Calculations on triclinic Cu2 Mo1 O7 W1 (P1̄) with r²SCAN yield a formation energy of -1.70 eV/atom.

Calculations on La2YLuO6 (R3) with WC yield a formation energy of -3.58 eV/atom.

With r²SCAN, we obtain for a 2D sheet of trigonal Co2 Ni1 Te6 (P3̄1m) (layer number N = 1) (remark: doubtful: it includes the strain energy of another functional's geometry) a formation energy of -0.12 eV/atom.

Calculations on orthorhombic Ru1 Ta11 (Immm) with SevenNet-0 (machine-learned potential) yield a formation energy of -0.08 eV/atom.

Calculations on orthorhombic Al1 Co1 Ga1 Hf2 Ir2 Ni1 (I2₁2₁2₁) with MACE-MPA-0 (machine-learned potential) (remark: doubtful: it relaxed to a cell whose proportions differ from the given one's by over 8%) yield a formation energy of -0.72 eV/atom.

Calculations on tetragonal As2 Hf1 Ti2 Zr1 (I4mm) with HSE (remark: doubtful: it includes the strain energy of another functional's geometry) yield a formation energy of -1.09 eV/atom.

Calculations on tetragonal Al1 Mo4 Nb5 (P4/mmm) with GGA-PBEsol yield a formation energy of -0.14 eV/atom.

With MACE-MPA-0 (machine-learned potential), we obtain for trigonal As3 B2 Ga4 Sb3 (P3m1) a formation energy of 0.15 eV/atom.

With GGA-PBEsol, we obtain for monoclinic Sc3 Si1 Te2 (C2/m) a formation energy of -1.10 eV/atom.

Calculations on monoclinic Mo1 S4 Te2 W2 (Cm) with LDA (remark: doubtful: it includes the strain energy of another functional's geometry) yield a formation energy of -0.73 eV/atom.

Measurements on Ir1 Si1 (Pnma) find a formation enthalpy of -134 kJ/mol (298 K). With GGA-PBEsol, we obtain for monoclinic Ir1 Si1 (P2₁/c) a formation energy of -0.70 eV/atom.

With HSE, we obtain for Rb2Pd3S4 (Fddd) (remark: doubtful: it includes the strain energy of another functional's geometry) a formation energy of -0.91 eV/atom.

With LDA, we obtain for LaZn2GaGe (Imm2) (remark: doubtful: it includes the strain energy of another functional's geometry) a formation energy of -0.48 eV/atom.

Calculations on trigonal Ac2 S2 Te1 (P3̄m1) with HSE yield a formation energy of -2.32 eV/atom.

With PET-OMAD-S (machine-learned potential), we obtain for rhombohedral Cu2 Ta1 Ti3 V6 (R3m) a formation energy of 0.01 eV/atom.

Calculations on a sheet of NiTa2S6 (C2/m) (1 layer) with rVV10 yield a formation energy of -0.87 eV/atom.

With r2SCAN+D3(BJ), we obtain for Y2PdAs2 (P63mc) a formation energy of -1.53 eV/atom.

Calculations on Nb4Ru5Zn (P4/mmm) with vdW-DF3-opt2 (remark: doubtful: it includes the strain energy of another functional's geometry) yield a formation energy of -0.24 eV/atom.

Calculations on monoclinic As1 Ga2 In3 Sb4 (Cm) with GGA-PBEsol yield a formation energy of -0.11 eV/atom.

Calculations on LaRuSi2 (P21/m) with rev-vdW-DF2 (remark: doubtful: it includes the strain energy of another functional's geometry) yield a formation energy of -0.76 eV/atom.

With PET-OMat-S (machine-learned potential), we obtain for La2Pd2Si3Ge (Amm2) a formation energy of -0.88 eV/atom.

With LDA, we obtain for orthorhombic Au1 Sr1 Zn1 (Pnma) (remark: doubtful: it includes the strain energy of another functional's geometry) a formation energy of -0.51 eV/atom.

Calculations on tetragonal Al4 Pt1 Rh3 (P4/mmm) with optB88-vdW (remark: doubtful: it includes the strain energy of another functional's geometry) yield a formation energy of -0.99 eV/atom.

With mBEEF, we obtain for Cu2SiTe3 (Cc) (remark: doubtful: it includes the strain energy of another functional's geometry) a formation energy of -0.12 eV/atom.